We ran r²SCAN on TaNiGe (001) (Pnma, no. 62) (film 3.6 angstroms in thickness) and found that its electronic DOS in a window of about ±0.2 eV centered on the Fermi energy is 0.745 states/eV per atom. When La6GeTe5 (010) (C2/m, no. 12) (film 13.5 angstroms in thickness) is calculated with r²SCAN, the workfunction is 2.8 eV. When the C_N defect (next to 1 Y and 5 Zr) in YZr2N3 (I4/mmm, no. 139) (1 in every 15 substituted) is calculated with r²SCAN, the substitution energy E_sub is 1.5 eV. We ran HSE on NaBa3BiO6 (R-3c, no. 167) and found that its length of lattice vector a is 10.40 angstrom and its c is 12.11 angstrom.